Simulation summary

compound, space group, functional, remark, calculated energy band gap [eV]
FeCo2Pd, "P4mm, #99", r²SCAN, doubtful: it relaxed to a cell whose proportions differ from the given one's by over 8%, 0.00